According to DFT-PBEsol, CoAlF₅ [Immm] has a lowest optical phonon at the zone centre (negative if imaginary) of 38.70 cm⁻¹.
At the DFT-PBEsol level, NbPd [Pmma] (in the VPd lattice) shows a lowest optical phonon at the zone centre (negative if imaginary) of 111.1 cm⁻¹.